Computed values

Crystal	Space group	System	Theory	Remark	Result
the gas-phase reaction NbCl4(OiPr) → NbCl4 + OiPr	-	-	PBE0-D3(BJ)	not checked against measurements	BDE at 298 K 317.3 kJ/mol; entropy of reaction at 298 K and 1 bar 189 J/(mol K)
amorphous In-Ga-Zn-O (In:Ga:Zn = 2:1:1)	-	H atom (neighbours Ga at 1.54 Å (which has 3 O), In at 2.32 Å (6 O); nearest O at 2.41 and 2.46 Å) at interstitial H (charge -1; as H on metal; nearest metals Ga at 1.5 Å, In at 2.3 Å, In at 2.9 Å, In at 3.1 Å and In at 3.3 Å)	LAK on r2SCAN geometries	such values missed their lab check, which had only other elements; a learned potential made the glass; usually not the lowest form at this charge; includes a lasting rearrangement of the glass	²H QCC (C_Q) 0.087 MHz; electric field gradient asymmetry parameter 0.17
the gas-phase dissociation ZnCl2(NHMe2) → ZnCl2 + HNMe2	-	-	B2GP-PLYP-D3(BJ)//ωB97X-D3(BJ)	not checked against measurements	dissociation energy at 0 K 1.11 eV
the gas-phase dissociative electron attachment e⁻ + Nb(OEt)2 → Nb(OEt)⁻ + OEt	-	-	r2SCAN-D4//ωB97X-D3(BJ)	not checked against measurements; a structure keeps a stray imaginary mode	0 K thermochemical threshold energy 4.44 eV
a Ga dangling bond (backed by three As) near the interface of HfO2 on GaAs(110)	-	1.0 Å into the GaAs from interface 1, the upper (110) face of GaAs against HfO2, total charge 0, reaction: Ga• + H2 → Ga-H + H	DFT-HSE06	one path at one site in one model; the H2 is bound to the site; the released atom ends up bonded, not free; an end point may not be fully relaxed; the products have a lower arrangement; not checked against measurements	reverse reaction barrier 0.44 eV; energy of reaction (final minus initial state) 0.30 eV
gaseous Ru(chd)(CO)2⁺	-	doublet, cation of: dicarbonyl(1,3-cyclohexadiene)ruthenium	ωB97X-D3(BJ)	-	Hirshfeld charge of the ruthenium atom 0.38 e; Hirshfeld charge on the 1,3-cyclohexadiene ligand 0.45 e; net Hirshfeld charge of each carbonyl (CO) ligand 0.08 e; net Hirshfeld spin population at the Ru site 0.95; Hirshfeld spin population on the 1,3-cyclohexadiene ligand 0.03; Hirshfeld spin per CO 0.01
gaseous Ru(OMe)	-	name: methoxoruthenium	ωB97M-V//ωB97X-D3(BJ)	not checked against measurements	first vertical ionization energy 7.49 eV; adiabatic ionization energy 7.31 eV
the reaction Al(C2H5)3Cl* + RuCl3* → Al(C2H5)2Cl* + Ru(C2H5)Cl3* on Al-terminated RuAl(100)	-	-	harmonic transition-state theory on rev-vdW-DF2	this method missed its lab check on barriers; a pose with a barely broken bond is lower; a bond is so stretched that an adsorbate may be little more than its pieces; close to its periodic image, so may depend on the cell's size; the barrier may be far too high, as the path may not begin at the reactant's lowest pose; only an estimate, as no saddle converged	log10 of the forward reaction rate per site in s⁻¹ at unit coverages and 200 °C 0.3; log10 of the forward reaction rate per site in s⁻¹ at unit coverages and 300 °C 2.0; log10 of the forward reaction rate per site in s⁻¹ at unit coverages and 400 °C 3.2
isolated neutral Li–Rh diatomic system	-	lowest-energy state found, zero impact parameter, as a function of c.m. collision energy	scalar-relativistic CCSD(T)	not checked against measurements	r_min(E = 1000 eV) 0.3211 Å; r_min(E = 3000 eV) 0.1881 Å
gaseous Al(vinyl)Cl2	-	name: dichloro(vinyl)aluminium	ωB97X-D3(BJ)	-	Hirshfeld charge of the aluminum atom 0.55 e; Hirshfeld partial charge on the CH=CH2 group -0.15 e; partial charge per Cl atom (Hirshfeld) -0.20 e
Ruddlesden-Popper phase Sr2TiO4 with 2 Ca substituted for Sr in a cell of 4 formula units	-	lowest-energy configuration found, relaxed to zero stress, space group Cm	r2SCAN+rVV10	not checked against measurements; its symmetry isn't settled	maximum oxygen offset with respect to its site in the ideal structure 0.29 Å
amorphous gallium zinc oxide with an atomic Ga:Zn ratio of 1:2	-	O atom (neighbours Ga at 1.85 Å (which has 4 O), Zn at 1.94 Å (4 O), Zn at 2.08 Å (4 O), Zn at 2.24 Å (4 O); 2.65 Å from the defect) at interstitial H (charge -1; as H on metal; nearest metals Zn at 1.6 Å, Zn at 1.7 Å, Zn at 2.9 Å, Ga at 3.0 Å and Zn at 3.2 Å)	LAK on r2SCAN geometries	such values missed their lab check; a learned potential made the glass; usually not the lowest form at this charge	¹⁷O NMR quadrupolar coupling parameter C_Q -2.64 MHz; electric field gradient asymmetry parameter 0.62
O vacancy near the Al2O3/4H-SiC(0001) interface	-	a-Al2O3/4H-SiC(0001) Si-face, interface 1, 3.4 Å into the a-Al2O3, site bonded to 3 Al	DFT-HSE06	one site in one model; includes a wider rearrangement of the stack; not converged with the cell's size; a lower structure may be missing; this method missed its lab check; includes rebonding	configuration coordinate displacement ΔQ for the +2/0 transition 22.8 amu^½ Å
otherwise H-covered Ge(001) with a (2×1) reconstruction	-	reaction SiH3Cl(g) → SiH3* + Cl* (dissociative adsorption) at the two atoms of one dimer (bare Ge and bare Ge), surface supercell of 2.56 nm²	HSE06-D3(BJ)//r2SCAN+rVV10 with a ωB97M-V cluster correction	r2SCAN+rVV10 missed its lab check on barriers	barrier height referenced to the adsorbed state 0.52 eV; ΔE_TS with reactants at infinite separation as reference 0.03 eV; activation energy of the reverse reaction 1.71 eV; overall reaction barrier, maximum energy rise from any state to a subsequent state 0.52 eV
bare W(110)	-	MoCl5 adsorbed on a full inhibitor layer of trimethoxy(phenyl)silane (bound by SiPh(OMe)3 → SiC9H13O3* + ½ H2; 1.3 per nm²), less one molecule per cell,, 1.48 nm² cell, gas at 10 Pa	transition-state theory on optB88-vdW//r2SCAN+rVV10	not checked against measurements; with estimated vibrations	log₁₀ of the equilibrium fractional surface coverage of the undissociated molecule at 400 °C, reactions excluded 0.0
monoclinic zirconia	-	Cr_Zr defect, M_tot = 0 μ_B at q = +2, M_tot = 1 μ_B at q = +1	DFT-HSE06	the same atoms are lower as another defect; the spin is unsure; a lower electronic state was found; such values missed their lab check	E(q = +2, R_eq of q = +1) − E(q = +2, R_eq of q = +2) 1.18 eV; dimensionless Huang–Rhys coupling constant S for the defect relaxing in charge state +2 from its charge +1 geometry 27; accepting-mode phonon energy ħΩ for charge state +2, along the +2/+1 configuration coordinate 38 meV; E(q = +1, R_eq of q = +2) − E(q = +1, R_eq of q = +1) 1.25 eV; dimensionless Huang–Rhys coupling constant S for the defect relaxing in charge state +1 from its charge +2 geometry 38; accepting-mode phonon energy ħΩ for charge state +1, along the +2/+1 configuration coordinate 28 meV
a-Si3N4 with 4.3 NH2/nm² and 4.3 NH/nm²	-	reaction [C4H10N]H* + Ru(EtCp)2 → [C4H10N]Ru(EtCp)* + EtCpH (Ru(EtCp)2 = bis(ethylcyclopentadienyl)ruthenium) at a full inhibitor layer of butylamine (bound by BuNH2 → C4H11N*; 1.7 per nm²), 1.16 nm² supercell, gas pressure 10 Pa	transition-state theory on rev-vdW-DF2//r2SCAN+rVV10	not checked against measurements; a spectator ligand has slipped on or left its metal; an unconfirmed saddle; its edge-sharing tetrahedra may be unusually reactive; one patch of a glass that a learned potential made; other bonds change too; the slab has a lower form; with estimated vibrations	log10 of the net rate per site in s⁻¹ at 150 °C, ignoring competing reactions -29.3; log10 of the net rate per site in s⁻¹ at 250 °C, ignoring competing reactions -24.0; log10 of the net rate per site in s⁻¹ at 350 °C, ignoring competing reactions -20.3
B segregated at the fcc Cu Σ5 (310)[001] symmetric tilt GB	-	at interstitial sites, 1.24 atoms nm⁻² of solute	LAK + Landauer transport	the same calculation in r2SCAN missed its lab check on pure metals' clean boundaries; may not be converged	excess specific resistance relative to the clean boundary 0.023 fΩ m²; resistance-area product 0.180 fΩ m²; mean electron reflection probability 17.0 %; area-normalised Landauer conductance, G/A 0.9474 ×10¹⁵ S/m²
gaseous SeF	-	name: selenium monofluoride	ωB97M-V//ωB97X-D3(BJ)	not checked against measurements	first vertical ionization energy 9.90 eV; adiabatic ionization energy 9.80 eV; vertical electron affinity (VEA) 2.06 eV; vertical detachment energy (VDE) of the anion 2.32 eV
rutile TiO2 with 1 Nd for Ti and 1 interstitial H in 8 formula units	-	lowest arrangement found, stress-free, space group P1, the ideal rutile cell's axes a ≤ b, single domain at 0 K and fixed strain	DFT (LDA)	the same calculation in r2SCAN+rVV10 missed its lab check; the rutile cell is partly reconstructed; the cell is polar, so this may be a frozen ferroelectric's response; undoped rutile TiO2 comes out much too soft	mean static relative permittivity 49.4; a-axis static dielectric constant 41.0; ε_b(0) 47.3; static dielectric constant along c 59.8
isolated neutral K–Sr diatomic system	-	lowest-lying state found, unrestricted orbitals	scalar-relativistic r2SCAN	spin-contaminated, so the true ground state's may differ	number of spin-up minus spin-down electrons with the atoms 0.9 Å apart 1
Si (silicon)	-	Os_i defect, charge 0, spin 1, about Td symmetry, nucleus: Si with 4 Si at 2.35 to 2.36 Å, 8.17 Å from the atom with the most spin, mean of 12 alike	DFT-HSE06	the isotropic part lacks core polarization	Fermi-contact hyperfine coupling a for silicon-29 -1.40 MHz; ²⁹Si anisotropic hyperfine parameter b (with A∥ = a + 2b) -0.17 MHz
hexagonal TaN (tantalum nitride)	P-6m2	WC prototype, [2-1-10] tensile loading, all other stresses zero	DFT-r2SCAN	-	elastic strain energy per atom under a tensile strain of 15% 332.3 meV per atom; elastic strain energy per atom under a tensile strain of 17.5% 427.6 meV per atom; elastic strain energy per atom under a tensile strain of 20% 527.6 meV per atom; elastic strain energy per atom under a tensile strain of 22.5% 630.1 meV per atom; elastic strain energy per atom under a tensile strain of 25% 732.9 meV per atom; elastic strain energy per atom under a tensile strain of 27.5% 833.9 meV per atom
amorphous indium zinc oxide with an atomic In:Zn ratio of 1:2	-	In atom (neighbours O at 2.06, 2.08, 2.15, 2.18 and 2.40 Å; nearest metal Zn at 3.03 Å; 3.04 Å from the defect) at interstitial H (charge 0; as H on metal; nearest metals Zn at 2.2 Å, In at 2.5 Å, In at 2.6 Å, In at 2.9 Å and Zn at 3.0 Å)	LAK on r2SCAN geometries	a learned potential made the glass; the structure isn't a minimum in HSE06; this form is never the stable one in HSE06	N_s↑ − N_s↓ in the atom's PAW sphere -0.002 electrons; p contribution to the atom's net spin in its projector augmented-wave (PAW) sphere -0.002 electrons; d-orbital spin population in the atom's PAW sphere 0.000 electrons
surface reaction COOH_ads → CO2_ads + H_ads on single-crystal Mo(321)	-	-	RPBE//rev-vdW-DF2	-	activation energy (E_a) relative to the adsorbed reactant state 0.83 eV
interstitial oxygen near the interface between amorphous Al2O3 and the underlying amorphous InGaZnO4	-	1.5 Å from interface 1 in a-InGaZnO4, bonded to 1 O for q = +2 and to 1 Al + 1 Ga for q = -2	HISS	one site in one model; a metastable level in HSE06; the glass itself may hold the carrier; includes a wider rearrangement of the stack; not converged with the cell's size; its depth differs with its charge; the same calculation in HSE06 missed its lab check	(0/-1) charge transition level above the VBM of amorphous InGaZnO4 2.80 eV
aqueous cleavage of the B-O bond of [B(OH)F2-OSiH3]⁻ (a cluster model of borosilicate glass) by acid hydrolysis with H3O⁺	-	microsolvated by 3 extra waters, 1 mol/L etchant, direct reaction without forming an adduct, not the most favorable path found	DLPNO-CCSD(T)/CBS//B3LYP-D4 plus ωB97M-V/SMD solvation	this method missed its lab check	Gibbs free energy of activation ΔG‡ at 25 °C for the greatest climb from the reactants or any previously reached minimum 59.8 kJ/mol
amorphous In-Ga oxide (In:Ga = 1:1)	-	O atom (bonded to 3 In; 2.68 Å from the defect) at an O vacancy holding one H (charge -1; as H on metal; the missing O was bonded to 2 In and 1 Ga; nearest metals In at 1.8 Å, In at 2.1 Å, Ga at 2.1 Å, In at 3.7 Å and Ga at 3.7 Å)	DFT-r2SCAN	not checked against measurements; a learned potential made the glass; metals trap two of the electrons, and in HSE06 such forms are almost never as stable as charge +1; without the cell's charged background, about 0.2 eV higher per unit of positive charge; with the core hole its sign may differ	O 1s BE shift (initial state only) vs. mean O BE of the defect-free film -0.76 eV; ΔE_B(O 1s, initial state) with respect to the same site in the defect-free cell -0.29 eV
shorted Hf0.5Zr0.5O2 FeCAP (Pca21 phase, (001) orientation) with RuAl(110) on both sides	-	6 cation planes thick, ordered alloy, CsCl-type RuAl strained to fit the film, abrupt single-domain model, polarization counted from cubic fluorite, at the interface that the polarization points away from	r2SCAN+rVV10	not checked against measurements	number of contacts per unit area between film Zr and electrode Al atoms 2.5 per nm²; minimum Zr(film)–Al(electrode) interatomic distance d_min 2.96 Å; average length of interfacial contacts between Zr atoms of the film and Al atoms of the electrode 2.98 Å; number of contacts per unit area between film Hf and electrode Al atoms 5.0 per nm²; minimum Hf(film)–Al(electrode) interatomic distance d_min 3.08 Å; average length of interfacial contacts between Hf atoms of the film and Al atoms of the electrode 3.23 Å
asymmetric 21.8° grain boundary (1 -5 3)/(1 -17 5) (Σ21) in fcc Al	-	-	LAK + Landauer transport	the same calculation in r2SCAN missed its lab check	resistance-area product 0.329 fΩ m²; average electron reflection coefficient, incident from the (1 -5 3) grain 30.8 %; average electron reflection coefficient, incident from the (1 -17 5) grain 32.1 %; area-normalised Landauer conductance, G/A 0.9557 ×10¹⁵ S/m²
the product complex of the gas-phase abstraction Rh(acac)3 + OH → Rh(CH3C(O)CHC(CH2)O)(acac)2 + H2O	-	doublet; acac: acetylacetonate	PW6B95-D3(BJ)//ωB97X-D3(BJ)	not checked against measurements	relative enthalpy at 298 K (vs. separated reactants) -125.5 kJ/mol
trigonal Nb2N (diniobium nitride)	P-31m	W_Nb defect	DFT-r2SCAN	not checked against measurements	dissolution energy of W with elemental bulk W and Nb as reference states 1.38 eV